Calculated properties

## wurtzite GaN in P63mc, Fe on Ga's site next to interstitial Be, charge +2, Cs symmetry, local vibrational mode: the 4th highest of 5, in a phonon gap
r²SCAN results
remark: its lab check passed, but had no case like this
harmonic vibrational frequency: 456 1/cm

## Ir(100) + 6.8 Cl/nm² (adsorbed on the bare surface), periodic surface cell, 1.18 nm² in area
r2SCAN+rVV10 results
avg. Bader partial charge, added Cl on 2 Ir: -0.38 e
d(Cl-Ir), mean for added Cl bonded to 2 Ir: 2.391 Å

## reaction Ni(dmap)2* → Ni(dmap)* + dmap* on Al/Ni-terminated NiAl(110) precovered with 1.8 CH3CH(CH2)CH3 per nm², 1.64 nm² cell, dmap: 1-dimethylamino-2-propoxide
r2SCAN+rVV10//rev-vdW-DF2 results
remark: the same calculation in rev-vdW-DF2 missed its lab check on clean surfaces' barriers; the path may rise further; only an estimate, as no saddle converged; DFT didn't follow the whole path
ETS − EIS, with the adsorbed reactant as initial state: 0.22 eV

## rutile TiO2 in P42/mnm, Au on Ti's site, net spin 1 μB at charge 0 and 0 μB at charge -1, in a metastable form at charge 0 and -1
r2SCAN + one-dimensional multiphonon theory with HSE06 coupling results
remark: one charge is never the lowest (negative U); depends on the cell's size; a lower state was found; such values missed their lab check badly, and real capture can be far faster
electron capture cross-section σn at 300 K via direct multiphonon emission, defect charge q = 0 before capture: 3.8e-17 cm²

## otherwise clean InAs(110), reaction In(CH3)2* → InCH3* + CH3(g) (desorption of a radical) at a surface As atom, 1.57 nm² cell
r2SCAN+rVV10 results
remark: not checked against measurements; includes a rearrangement of the surface
E_des: 2.23 eV

## Si in Fd-3m, #227, Si-site V at the (111) ESF, in the q = +1 charge state
r²SCAN results
remark: not checked against measurements; an electronic state is unsure; the charge may not stay on the guest; the cell has no gap, so the charge may not stay on the guest
segregation energy at the site closest to the fault plane (negative = bound): 0.031 eV
ΔE_seg (most favorable site near the fault, negative = segregation favored): 0.006 eV

## α-quartz SiO2 in P3221, F on O's site next to Ge on Si's site, in its lowest form at each charge
DD-r2SCAN results
remark: not checked against measurements
P_min (q = -1, EF at VBM), lowest principal value of the elastic dipole tensor Pij (P > 0 for expansion): -1.4 eV
intermediate principal value of the force dipole tensor (elastic dipole, positive for dilation of the crystal) in the -1 charge state, EF at the valence band top: -0.9 eV
maximum principal elastic dipole, charge -1, EF − E_VBM = 0 (positive for expansion): 5.6 eV

## elementary step Ta(NH)Cl4(ad) → TaCl4(ad) + NH(ad) on ε-TaN(10-11) terminated by N atoms
harmonic transition-state theory on RPBE//rev-vdW-DF2 results
remark: a bond is so stretched that an adsorbate may be little more than its pieces; the saddle has no imaginary mode on a rigid slab; the barrier may be too low, as DFT didn't follow the whole path
base-10 logarithm of the forward reaction rate constant in s⁻¹ at 200 °C: 4.9
base-10 logarithm of the forward reaction rate constant in s⁻¹ at 300 °C: 6.2
base-10 logarithm of the forward reaction rate constant in s⁻¹ at 400 °C: 7.1

## β-Ga2O3, Nb incorporated on the Ga sublattice, six-fold coordinated Ga site, charge +1, 1 unpaired spin, without free-carrier scattering, 1e20 cm⁻³
r2SCAN + T-matrix and Boltzmann transport results
remark: this method missed its lab check on dopants that give free carriers; leaves out scattering by the defect's spin or reorientation; the longest shear waves are probably too slow
mean rate of pure mass-difference scattering of phonons by defects at 1 THz: 0.0092 ns⁻¹

## thermal ALD of Ru on Ru(0001) from Ru(hfac)2(CO)2, then O2, then CH3OH, doses: 10 Pa for 2 s then 100 Pa for 10 s then 100 Pa for 10 s, with 5 s purges, hfac: hexafluoroacetylacetonate
a mean-field microkinetic model on r2SCAN+rVV10//rev-vdW-DF2 (worse than guessing on published processes) results
remark: this model missed its lab check; the model has no sink for the precursor's carbon, so any that stays limits growth; no sign that the precursor is stable; the window has gaps
maximum ALD window temperature in a 50–400 °C scan: 400 °C

## monoclinic HfO2 in P21/c, Ba on Hf's site next to a vacancy of O, charge -1, spin 1/2, on the O site with 3 Hf at a mean 2.08 Å, about C1 symmetry, nucleus: O with 4 Hf at 2.07 to 2.25 Å, 5.52 Å from the atom with the most spin
DD-PBE0 on HSE06 geometries results
remark: the sign means little, as η is near 1
¹⁷O quadrupolar coupling constant CQ: 0.87 MHz

## decomposition of surface-bound Ni(CH2CHCH2) to Ni* and CH2CHCH2* on Al-terminated Ni2Al3 (10-11)
harmonic transition-state theory on optB88-vdW//rev-vdW-DF2 results
remark: the same calculation in rev-vdW-DF2 missed its lab check on barriers
base-10 logarithm of the forward reaction rate constant in s⁻¹ at 200 °C: 5.0
base-10 logarithm of the forward reaction rate constant in s⁻¹ at 300 °C: 6.4
base-10 logarithm of the forward reaction rate constant in s⁻¹ at 400 °C: 7.3
lg(k_rev/s⁻¹) at 300 °C, site-normalised, unit coverages: 6.5

## wurtzite AlN in P63mc, Hf on Al's site next to interstitial H, charge 0, Cs symmetry, local vibrational mode: the 2nd highest of 3
RPBE at r2SCAN's lattice results
harmonic vibrational frequency: 1451 1/cm

## amorphous In-Ga-Zn oxide (In:Ga:Zn = 1:3:2), O atom (bonded to 2 Ga and 1 Zn; 2.61 Å from the defect) at interstitial H (charge -1; as H on metal; nearest metals Ga at 1.8 Å, In at 2.1 Å, Ga at 2.5 Å, Zn at 2.6 Å and Ga at 2.6 Å)
LAK on r2SCAN geometries results
remark: such values missed their lab check; a learned potential made the glass; usually not the lowest form at this charge
¹⁷O NMR quadrupolar coupling parameter C_Q: 5.47 MHz

## bilayer of WSSe (Se-W-S from the bottom) on WSSe (S-W-Se from the bottom) sliding from AbA BcB to AbA CaC stacking, compressive normal stress of 4 GPa across the layers, letters run bottom to top, capital letters denote anions
r2SCAN+rVV10 results
remark: not checked against measurements
in-plane lattice parameter a constrained to the monolayer value: 3.237 Å
absolute value of the vacuum potential step across an isolated WSSe layer held at this lattice: 0.716 V
change in electrostatic potential difference across the slab (vacuum above minus vacuum below): 152.5 mV
half the magnitude of the change in 2D out-of-plane polarization on switching: 0.675 pC/m
sliding barrier ΔE: 33.88 meV per unit cell
E_barrier/A for interlayer sliding: 3.734 meV/Å^2

## monoclinic ZrO2 in P21/c, N on O's site next to Ti on Zr's site, charge +2, spin 1/2, on the O site with 3 Zr at a mean 2.09 Å, about C1 symmetry, nucleus: Zr with 7 O at 2.07 to 2.28 Å, 3.12 Å from the atom with the most spin
DD-PBE0 on HSE06 geometries results
Voronoi spin population of the atom: 0.007 electrons